{"formula": "interstitial-type O defect near the boundary of non-crystalline Al₂O₃ on non-crystalline In₃GaZn₂O₈", "case": "2.5 Å into the amorphous In3GaZn2O8 from interface 2, bonded to 1 Ga + 2 In + 1 Zn at charge +1, bonded to 3 In + 1 Zn at charge -2", "xc": "TASK", "remark": "one site in one model; a metastable level in HSE06; the glass itself may hold the carrier; not converged with the cell's size; the same calculation in HSE06 missed its lab check", "thermodynamic transition level ε(0/-1) relative to the valence band maximum of amorphous In₃GaZn₂O₈ [eV]": 1.28, "thermodynamic transition level ε(-1/-2) relative to the valence band maximum of amorphous In₃GaZn₂O₈ [eV]": 0.79}
{"formula": "carbon substituting for oxygen together with added hydrogen near the amorphous HfO₂/amorphous In₃GaZn₂O₈ interface", "case": "at a depth of 2.5 Å in amorphous In₃GaZn₂O₈ from interface 1", "xc": "DFT-HSE06", "remark": "one site in one model; a metastable level; the glass itself may hold the carrier; this method missed its lab check", "thermodynamic transition level ε(0/-1) relative to the valence band maximum of amorphous In₃GaZn₂O₈ [eV]": 1.67}